Computed values

- non-crystalline Ga-Zn oxide of metal composition Ga:Zn = 5:1, O atom (bonded to 3 Ga and 1 Zn; to 3 Ga without the defect; 3.94 Å from the defect) at an O vacancy (charge +2; the missing O was bonded to 2 Ga and 1 Zn; nearest metals Ga at 2.1 Å, Ga at 2.5 Å, Zn at 2.6 Å, Ga at 2.9 Å and Ga at 3.3 Å): LAK on r²SCAN geometries (remark: such values missed their lab check; a learned potential made the glass; includes a lasting rearrangement of the glass) ¹⁷O C_Q 4.24 MHz
- non-crystalline In-Ga oxide of metal composition In:Ga = 1:1, O atom (bonded to 3 Ga; 3.14 Å from the defect) at an O vacancy holding two H (charge 0; as two H on metals; the missing O was bonded to 2 In and 2 Ga; nearest metals Ga at 2.2 Å, Ga at 2.2 Å, In at 2.3 Å, In at 2.8 Å and In at 3.4 Å): HSE06 on r²SCAN geometries (remark: such values missed their lab check; a learned potential made the glass) ¹⁷O C_Q 4.00 MHz
- amorphous multicomponent oxide with In, Ga and Zn cations in a mole ratio of 1:3:6, O atom (bonded to 2 In and 2 Zn; 3.35 Å from the defect) at interstitial H (charge -1; as a hydroxyl; nearest metals Zn at 2.3 Å, Zn at 2.3 Å, Zn at 2.6 Å, Zn at 2.7 Å and In at 2.8 Å): HSE06 on r²SCAN geometries (remark: such values missed their lab check; a learned potential made the glass; metals trap two of the electrons, and in HSE06 such forms are almost never as stable as charge +1) ¹⁷O C_Q -2.07 MHz
- amorphous In-Ga-Zn oxide (In:Ga:Zn = 2:3:1), O atom (bonded to 2 Ga and 1 Zn; to 3 Ga without the defect; 2.54 Å from the defect) at an O vacancy (charge 0; the missing O was bonded to 2 In, 1 Ga and 1 Zn; nearest metals Zn at 1.4 Å, In at 1.8 Å, In at 2.3 Å, Ga at 2.7 Å and Ga at 3.8 Å): r2SCAN (remark: such values missed their lab check; a learned potential made the glass; the sign means little, as η is near 1) ¹⁷O C_Q 3.42 MHz, η (EFG) 0.98
- non-crystalline In-Ga oxide of metal composition In:Ga = 1:5, O atom (bonded to 3 Ga; 2.77 Å from the defect) (the lower in coupling of 2 such) at an O vacancy with one H 2.9 Å away (charge -1; as H on metal; the missing O was bonded to 4 Ga; the metals nearest to the vacant site are Ga at 1.4 Å, Ga at 1.5 Å, Ga at 2.4 Å, Ga at 3.5 Å and Ga at 3.8 Å): r2SCAN (remark: such values missed their lab check; a learned potential made the glass; metals trap two of the electrons, and in HSE06 such forms are almost never as stable as charge +1) ¹⁷O C_Q 4.58 MHz, η (EFG) 0.57
- non-crystalline In-Zn oxide of metal composition In:Zn = 1:1, O atom (bonded to 4 Zn at 1.91 to 2.09 Å), defect-free, melt-quenched sample 7: HSE06 on r²SCAN geometries (remark: such values missed their lab check; a learned potential made the glass; the sign means little, as η is near 1) ¹⁷O C_Q -2.21 MHz
- amorphous multicomponent oxide with In, Ga and Zn cations in a mole ratio of 2:1:2, O atom (bonded to 2 Ga and 1 Zn; 3.50 Å from the defect) at interstitial H (charge -1; as a hydroxyl; nearest metals Ga at 2.3 Å, Ga at 2.5 Å, Ga at 2.6 Å, Zn at 2.6 Å and In at 2.6 Å): HSE06 on r²SCAN geometries (remark: such values missed their lab check; a learned potential made the glass; metals trap two of the electrons, and in HSE06 such forms are almost never as stable as charge +1; includes a lasting rearrangement of the glass) ¹⁷O C_Q 4.51 MHz
- amorphous In-Ga oxide (In:Ga = 3:1), O atom (bonded to 4 In at 2.12 to 2.26 Å), defect-free, quenched sample 8: HSE06 on r²SCAN geometries (remark: such values missed their lab check; a learned potential made the glass) ¹⁷O C_Q 2.38 MHz